DFT results

Calculations on trigonal BaPb₂Te₃ (No. 164) with DFT-LDA yield a strong-absorption edge at α = 10 × 10⁴ cm⁻¹ of 1.763 eV, a R at 589 nm of 53.53 %, an index of refraction at 589 nm of 5.878, an imaginary part of the refractive index at 589 nm of 1.812, an index of refraction at 193 nm of 1.388 and an imaginary part of the refractive index at 193 nm of 1.265.
Calculations on trigonal SbSe₂ (No. 164) with DFT-LDA (remark: doubtful: it includes the strain energy of another functional's geometry) yield a relative energy E_rel (reference: C2/m structure) of 39.02 meV atom⁻¹.